{"compound": "Ca4Po3S", "space_group": "Pm-3m", "method": "MGGAC", "calculated lowest direct band-gap energy E_dir [eV]": 2.395}
{"compound": "LuTa2Ru3", "space_group": "P4/mmm", "method": "LAK", "electronic density of states near the Fermi level (within about 0.2 eV) [states/eV per atom]": 0.706}
{"compound": "monoclinic ordered In0.8Al0.2Sb0.4P0.6", "space_group": "No. 8", "method": "r²SCAN", "ΔE_f [eV per atom]": -0.33}
{"compound": "Mo3AlCN", "space_group": "P-3m1", "system": "on the lattice of Ti3AlCN", "method": "SCAN+rVV10", "calculated bandgap [eV]": 0.00}
{"compound": "trigonal BaPb2N2", "space_group": "No. 164", "system": "lattice fixed to that of BaCd2N2", "method": "HISS+SOC", "calculated bandgap [eV]": 0.54}
{"compound": "orthorhombic IrNiCu2", "space_group": "No. 25", "method": "GGA-PBEsol", "ΔE_f [eV per atom]": 0.10}
{"compound": "MgZrO3", "space_group": "R-3", "system": "on the lattice of MgTiO3", "method": "HSE", "calculated lowest direct band-gap energy E_dir [eV]": 6.282}
{"compound": "tetragonal CoSn2", "space_group": "No. 140", "system": "+2.4% strain along [100], no Poisson relaxation", "method": "HSE", "lowest Γ-point phonon frequency excluding acoustic modes (imaginary reported as negative) [cm⁻¹]": 96.20}